Calculated properties

| Crystal | Space group | Case | Method | ΔE_f [eV] |
|---|---|---|---|---|
| MgScPd₆ | P4/mmm | neutral palladium on the magnesium site, 32-atom supercell, elemental reference states | r2SCAN meta-GGA | 1.72 |